| Formula | Space group | System | Method | Remark | Result |
|---|---|---|---|---|---|
| monoclinic HfO<sub>2</sub> | - | complex formed by Si on the Hf site and Si on the Hf site, net spin 1 μB at charge +1 and 0 μB at charge 0 | DD-r2SCAN | such values missed their lab check | vertical optical emission energy, conduction band to defect, charge +1 before capture 3.34 eV |
| β-Ga<sub>2</sub>O<sub>3</sub> | C2/m, No. 12 | complex formed by the O vacancy and Sn on the Ga site, on the Ga site with 4 O neighbours at a mean 1.84 Å and the O site with 3 Ga neighbours at a mean 1.91 Å, net spin 1 μB at charge +2 and 0 μB at charge +1, in a metastable form at charge +2 | HISS | one charge is never the lowest (negative U); the pair isn't bound at some charges; such values missed their lab check | vertical optical emission energy, conduction band to defect, charge +2 before capture 2.43 eV; vertical absorption energy for exciting an electron from the defect at charge +1 to the conduction band 4.70 eV |
| beta-Si3N4 | P63/m | Al on Si's site next to Si on N's site, on the N site with 3 Si neighbours at a mean 1.73 Å, net spin 1 μB at charge +3 and 0 μB at charge +2, in a metastable form at charge +2 | HISS | one charge is never the lowest (negative U); such values missed their lab check | vertical optical emission energy, conduction band to defect, charge +3 before capture 4.12 eV; vertical absorption energy for exciting a valence band electron to the defect at charge +3 2.51 eV |
| alpha-quartz SiO2 | P3221 | P on Si's site next to a vacancy of Si, net spin 1 μB at charge -2 and 0 μB at charge -3, in a metastable form at charge -3 | HISS | one charge is never the lowest (negative U); an unsure charge correction; such values missed their lab check | vertical optical emission energy, conduction band to defect, charge -2 before capture 1.01 eV; vertical absorption energy for exciting an electron from the defect at charge -3 to the conduction band 4.53 eV; vertical photoluminescence energy for hole capture at charge -3 4.45 eV; vertical absorption energy for exciting a valence band electron to the defect at charge -2 7.96 eV |
| AlN | - | complex formed by the Al vacancy and Mg on the Al site, net spin 2 μB at charge +2 and 1 μB at charge +1, in a metastable form at charge +1 | DD-r2SCAN | the same atoms are lower as another defect; one charge is never the lowest (negative U); such values missed their lab check | vertical optical emission energy, conduction band to defect, charge +2 before capture 4.40 eV; vertical absorption energy for exciting an electron from the defect at charge +1 to the conduction band 6.08 eV; vertical photoluminescence energy for hole capture at charge +1 0.56 eV; vertical absorption energy for exciting a valence band electron to the defect at charge +2 2.25 eV |
| Si | - | complex formed by substitutional C and substitutional C, net spin 1 μB at charge -1 and 0 μB at charge -2 | DD-r2SCAN | the pair isn't bound at some charges; such values missed their lab check | vertical optical emission energy, conduction band to defect, charge -1 before capture 0.07 eV; vertical absorption energy for exciting an electron from the defect at charge -2 to the conduction band 0.30 eV; vertical photoluminescence energy for hole capture at charge -2 0.85 eV; vertical absorption energy for exciting a valence band electron to the defect at charge -1 1.08 eV |
| GaAs | - | complex formed by the As vacancy and Se on the As site, net spin 0 μB at charge +2 and 1 μB at charge +1 | DD-r2SCAN | one charge is never the lowest (negative U); the pair isn't bound at some charges; such values missed their lab check | vertical optical emission energy, conduction band to defect, charge +2 before capture 0.28 eV; vertical absorption energy for exciting a valence band electron to the defect at charge +2 1.07 eV |
| baddeleyite (ZrO<sub>2</sub>) | - | Pb on the Zr site, net spin 0 μB at charge 0 and 1 μB at charge -1 | HSE06 | one charge is never the lowest (negative U); such energies were too low in their lab check | vertical optical emission energy, conduction band to defect, charge 0 before capture 0.92 eV; vertical absorption energy for exciting an electron from the defect at charge -1 to the conduction band 3.19 eV |
| ordered Hf<sub>0.5</sub>Zr<sub>0.5</sub>O<sub>2</sub> | Pc, No. 7 | Al on the Hf site, net spin 1 μB at charge 0 and 0 μB at charge -1 | HISS | the same atoms are lower as another defect; such values missed their lab check | vertical optical emission energy, conduction band to defect, charge 0 before capture 3.25 eV; vertical absorption energy for exciting an electron from the defect at charge -1 to the conduction band 6.44 eV |
| cubic C | Fd-3m, No. 227 | substitutional N, net spin 0 μB at charge +1 and 1 μB at charge 0 | DD-r2SCAN | such values missed their lab check | vertical optical emission energy, conduction band to defect, charge +1 before capture 0.73 eV; vertical absorption energy for exciting an electron from the defect at charge 0 to the conduction band 3.51 eV; vertical photoluminescence energy for hole capture at charge 0 2.07 eV; vertical absorption energy for exciting a valence band electron to the defect at charge +1 4.85 eV |
| 4H-SiC | - | complex formed by Cl on the C site and As on the Si site, on the hexagonal site of C and the hexagonal site of Si, net spin 0 μB at charge +2 and 1 μB at charge +1, in a metastable form at charge +2 | r²SCAN | depends on the cell's size; such energies were too low in their lab check | vertical optical emission energy, conduction band to defect, charge +2 before capture 0.54 eV; vertical absorption energy for exciting an electron from the defect at charge +1 to the conduction band 1.50 eV; vertical photoluminescence energy for hole capture at charge +1 1.11 eV; vertical absorption energy for exciting a valence band electron to the defect at charge +2 2.07 eV |